Formula, Space group, System, Method, Harmonic isotope shift ν(¹³C) − ν(¹²C) for substitution of the defect C atom [cm-1], Change in harmonic wavenumber when one carbon-12 atom 1.42 Å from the defect's carbon is replaced by carbon-13 [cm-1]
4H-SiC, "P6_3mc, #186", "pair made of carbon-site sulfur and the carbon self-interstitial, 4H polytype, charge +1, C1 symmetry, local vibrational mode: the highest of 2 found about its light atoms, mainly a stretch of C-C", r²SCAN, -33.8, -17.5